Simulation summary

Compound  Space group  System  Method  Remark  Result
monoclinic HfO2  P21/c  F on O's site next to a vacancy of O, charge -1, on the O site with 4 Hf at 2.14 to 2.25 Å and the O site with 3 Hf at 2.04 to 2.14 Å, atom: F with 3 Hf at 2.11 to 2.25 Å and 4 O at 2.52 to 2.73 Å, part of the defect  HSE06 ΔSCF on r2SCAN geometries  such values missed their lab check, which had only other elements  core-level F 1s binding-energy shift (relative to F on O's site at charge +1) -0.85 eV
Al₂O₃(0001) (α phase, clean surface)  -  F atom (bonded to C, and to Al of the surface; one of 2 alike) of intact adsorbed hexafluoroacetylacetone (enol), coverage 0.73 per nm²  r2SCAN ΔSCF on r2SCAN+rVV10 geometries  not checked against measurements; at best metastable, as a reacted form is lower; a bond of the surface opens  core-level F 1s binding-energy shift (relative to F bonded to C in gaseous Hhfac, 1.35 Å from its heavy neighbour) -0.64 eV; initial-state part of the F 1s shift (relative to F bonded to C in gaseous Hhfac, 1.35 Å from its heavy neighbour) 0.85 eV; final-state (screening) part of the F 1s shift (relative to F bonded to C in gaseous Hhfac, 1.35 Å from its heavy neighbour) -1.49 eV
amorphous SiO2 with 4.1 Si-CH3 per nm²  -  F atom (in a molecule with no bond to the surface; bonded to C; one of 3 alike) of intact adsorbed CF3COOH, coverage 0.69 per nm²  PBEsol ΔSCF on r2SCAN+rVV10 geometries  not checked against measurements; one small patch, and a learned potential made the glass  core-level F 1s binding-energy shift (relative to F bonded to C in gaseous CF3COOH) -1.22 eV
Si(100)-2×1 surface saturated with H–Si–Si–NH₂ dimers, all oriented the same way within a row  -  F atom (bonded to Si of the surface; one of 2 alike) of reacted F2 (split into 2 × F (on Si)), coverage 0.85 per nm²  HSE06 ΔSCF on r2SCAN+rVV10 geometries  not checked against measurements; other products may be lower  core-level F 1s binding-energy shift (relative to F bonded to F in gaseous F2) -6.89 eV
Ir(111), with a quarter layer of O in fcc hollows (2×2)  -  F atom (bonded to Ir of the surface; one of 2 alike) of reacted XeF2 (split into Xe (on Ir) and 2 × F (on Ir)), coverage 0.98 per nm²  RPBE ΔSCF on r2SCAN+rVV10 geometries  not checked against measurements; other products may be lower  core-level F 1s binding-energy shift (relative to F bonded to Xe in gaseous XeF2, after adding the adsorbate-free surface's work function) -3.85 eV